We ran r2SCAN on r2SCAN+rVV10 geometries on the reaction Si-C + CH3OH → Si-OCH3 + H-C of one molecule with one Si-C bond in hydrogen-free a-SiOC containing 9 at.% carbon (Si42C10O64 cell) (local environment of one typical 1.95 Å bond: 2 O and 2 C around the attacked Si, 4 Si around the leaving C, whose remaining bonds make 96°, 103° and 127° with that bond) (remark: barely checked against measurements; the glass is a bond-switching model; probably about 0.2 eV too low, to judge by coupled cluster on molecules) and found that its transition-state energy (relative to the free gas and the empty glass) is 2.23 eV and its activation barrier (from the molecule's lowest state beside the bond) is 2.50 eV.